According to r2SCAN meta-GGA, Y8FeNi7Bi8 (F-43m) has a shear modulus of 52 GPa and an elastic modulus of 131 GPa.

According to r2SCAN meta-GGA, YPdGa5 (P4/mmm) has a shear modulus of 41 GPa and an elastic modulus of 107 GPa.

According to r2SCAN meta-GGA, TiCo7 (Fm-3m) has a shear modulus of 101 GPa and an elastic modulus of 257 GPa.

According to r2SCAN meta-GGA, L21 ScPd2Al has a shear modulus of 45 GPa and an elastic modulus of 121 GPa.

According to r2SCAN meta-GGA, Ru3Rh7 (C2/m) has a shear modulus of 182 GPa and an elastic modulus of 454 GPa.

At the r2SCAN+rVV10 level, Ca2NCl (R-3m) shows a shear modulus of 46 GPa and an elastic modulus of 112 GPa.

At the r2SCAN+rVV10 level, Ta3Ga2 (P4/mbm) shows a shear modulus of 124 GPa and an elastic modulus of 310 GPa.

According to r2SCAN meta-GGA, antipovite (Cu5O2(PO4)2) has a shear modulus of 41 GPa and an elastic modulus of 105 GPa.